Simulation summary

[r²SCAN+rVV10] In2Rb2As3 in C2/m, monoclinic: band centre from the Fermi level (filled shells, As 4s) = -10.96 eV, electrons per atom (filled shells, As 4p) = 3.9, band centre from the Fermi level (filled shells, As 4p) = -2.94 eV